Compound & Symmetry & Case & Functional & Remark & Energy of substitution [eV] \\
\hline
CoNiCu2 & P4mm & substitutional gold impurity at the copper site (Au_Cu) (next to 8 Cu and 4 Ni), -3.6% (001) epitaxial strain, dopant fraction 1/18 & DFT (PBEsol) & doubtful: it includes the strain energy of another functional's geometry & 0.72 \\